Cs<sub>3</sub>GdP<sub>2</sub>O<sub>8</sub> [P2<sub>1</sub>] by r2SCAN meta-GGA => linear pressure coefficient of E<sub>g</sub> 69.9 meV/GPa, calculated dE_g/d ln V -2.77 eV, calculated direct band gap deformation potential ∂E<sub>g</sub>,dir/∂ln V -2.86 eV, fractional change in magnetic moment per fractional change in volume 0.00, hydrostatic bulk modulus 39.7 GPa
CsInGa2I8 [R-3, #148] by r2SCAN+rVV10 => occupation n_5p per Cs atom 6.0, occupied Cs 5p band center relative to the valence band maximum -7.89 eV, occupation n_5s per In atom 2.0, occupied In 5s band center relative to the valence band maximum -2.55 eV, occupation n_5p per In atom 1.0, occupation n_4s per Ga atom 1.1
Ta2Co3Zn2 [R-3m] by r2SCAN meta-GGA => average partial charge on tantalum by Bader partitioning 1.17 e, average partial charge on cobalt by Bader partitioning -0.78 e, average partial charge on zinc by Bader partitioning -0.01 e
Mg2Ag2Sn [P4/mbm] by r2SCAN meta-GGA => bulk modulus K 64 GPa
AlPt<sub>2</sub>Ti<sub>2</sub>Sb [I-42d] by r2SCAN meta-GGA => shear modulus μ 65.9 GPa, E 172 GPa, ν 0.31, volumetric mass density 9.33 g/cc, hydrostatic bulk modulus 151 GPa, universal anisotropy index (5G_V/G<sub>R</sub> + K<sub>V</sub>/K<sub>R</sub> − 6) 0.20
CoTl<sub>2</sub>Br<sub>2</sub>F<sub>2</sub> [C2/m] by r2SCAN+U+rVV10 => average Bader volume per Tl atom 28.4 Å^3, average Bader volume per Co atom 10.8 Å^3, average Bader volume per Br atom 32.8 Å^3, average Bader volume per F atom 13.7 Å^3
RhSrC<sub>2</sub> [Amm2] by r2SCAN meta-GGA => ε″ (interband, 3 eV) 10, ε″ (interband, 5 eV) 5.5
AlCu<sub>3</sub>La<sub>3</sub> [Cmcm] by r2SCAN meta-GGA => ε″ (interband, 3 eV) 7.0, ε″ (interband, 5 eV) 6.7
AgMgBr4 [P-1] by r2SCAN+rVV10 shifted to the HSE06 gap => calculated optical absorption onset relative to E<sub>g</sub> 0.15 eV, energy at which direct absorption first reaches 10 per micrometre 1.22 eV, α at 589 nm (direct transitions only) 10 per μm, ideal solar cell efficiency for a 0.5 μm thick absorber with direct absorption only 27.6 %
Zn<sub>4</sub>Rh<sub>5</sub>W [P4/mmm] by r2SCAN meta-GGA => average partial charge on tungsten by Bader partitioning 0.86 e, average partial charge on rhodium by Bader partitioning -0.53 e, average partial charge on zinc by Bader partitioning 0.45 e
Cs<sub>2</sub>CO<sub>3</sub> [P6<sub>3</sub>/mmc] by r2SCAN meta-GGA => energy spacing of the two uppermost valence bands 0.00 eV
BiSn<sub>2</sub>Ba<sub>2</sub> [Cmmm] by r2SCAN+rVV10 => bulk modulus K 35 GPa